Computed values

According to HSE06@PBE, AlBN2 in P-4m2 has a theoretical electronic band gap of 3.89 eV.
At the r2SCANh level, chalcopyrite MgGeAs2 shows a theoretical electronic band gap of 1.64 eV.
According to DFT (LDA), Pt2Al3 in P-3m1 (20 GPa) has a theoretical electronic band gap of 0.00 eV.
According to GLLB-SC, C in Fd-3m (at 8 GPa) has a theoretical electronic band gap of 5.43 eV. In the lab, C (diamond, Fd-3m) at ambient pressure shows a band gap of 5.4 eV (298 K).
At the DFT (PBE) level, B11 ZrAg shows a theoretical electronic band gap of 0.00 eV.
At the HSE06@PBE level, AlAs (constrained to the AlP lattice) shows a theoretical electronic band gap of 1.91 eV. Measurements on unstrained AlAs (F-43m) find a band gap of 2.16 eV (298 K).
At the DFT (PBE) level, BaSr3O4 in Pm-3m shows a theoretical electronic band gap of 2.45 eV.
According to DFT (LDA), 3C-SiC in F-43m has a theoretical electronic band gap of 1.38 eV. Measurements on it find a band gap of 2.36 eV (3C, 300 K).